Compound & Symmetry & Case & Theory & Remark & Result \\
\hline
hexagonal GaN(0001)B/BP(111)A, lattice match 2 & - & - & r2SCAN+rVV10 & - & work of separation 4.66 J/m²; shortest distance across 1.59 Å; interface dipole -1.49 eV \\
Zr3In5Te2 & I4/mmm & - & r2SCAN & - & magnetic moment 0.00 μB/atom \\
BaO(100) grown on Ga$_{2}$AsP(001) [zincblende (100)] & - & - & r2SCAN+rVV10 with HSE06 band edges & - & valence offset (film less substrate) -2.05 eV; conduction offset (film less substrate) -0.580 eV \\
Fm-3m CoSi2(110) on Pnma Ir2Si(010) & - & - & r2SCAN+rVV10 & - & work of separation 4.48 J/m²; shortest distance across 2.32 Å; contact potential -0.177 eV \\
Pm-3m BaZrO3(100) on F-43m GaAs(100), fit 2 & - & - & r2SCAN+rVV10 & - & work of separation 1.23 J/m²; shortest distance across 1.89 Å; interface dipole -0.953 eV \\
AlPt/a-Al$_{2}$O$_{3}$ stack & - & - & r2SCAN & a learned potential made the glass & work function of the parted electrode 4.43 eV; unrelaxed work of separation 1.78 J/m² \\
ZrTe(10-11) contact to AlN(10-10) & - & - & r2SCAN+rVV10 with HSE06 band edges & this method failed a lab check: a barrier's change between two metals on one substrate & electron barrier 1.84 eV; hole barrier 3.80 eV \\
TiNi9Ge2 & P4/mmm & partner: Cu(001) & r2SCAN+rVV10 & - & work of adhesion to Cu(001) by r2SCAN+rVV10 4.85 J/m²; wetting ratio with Cu(001) by r2SCAN+rVV10 1.19 \\
AlNiTa & No. 63 & - & r2SCAN & - & largest atomic moment 0.25 μB; magnetisation 0.16 T; size of the spin polarisation at Fermi level 1 %; lead of parallel spins over the best other order 5.8 meV per magnetic atom \\
Pd$_{4}$Se(100)/ScF$_{3}$(110) & - & - & r2SCAN+rVV10 & this method failed a lab check: work of separation & work of separation 0.424 J/m² \\
Hf$_{2}$BiYO$_{8}$ & No. 3 & - & PBEsol & - & calculated least direct gap 1.75 eV \\
GaSb(110) grown on RbN$_{3}$(100), lattice match 2 & - & - & r2SCAN+rVV10 with HSE06 band edges & - & valence offset (film less substrate) 3.39 eV; conduction offset (film less substrate) -1.56 eV \\
NbIr$_{3}$(111)/Zn$_{2}$PN$_{3}$(100) & - & - & r2SCAN+rVV10 & - & shortest distance across 2.17 Å; interface dipole 1.27 eV \\
InAlP$_{2}$(001)–YAs interface & - & - & r2SCAN with HSE06 band edges & this method failed a lab check: a barrier's change between two contacts on one III–V crystal; this method failed a lab check: a barrier's change between two nitrides or other such compounds on Si or Ge & electron barrier 0.431 eV; hole barrier 1.80 eV \\
SrGeO$_{3}$(10-1)/SrSiO$_{3}$(10-1) & - & - & r2SCAN+rVV10 & - & work of separation 1.68 J/m²; shortest distance across 2.46 Å; interface dipole 0.149 eV \\
Ba3SrO4 & Pm-3m & (210) surface & r2SCAN & - & surface energy 0.63 J/m2 \\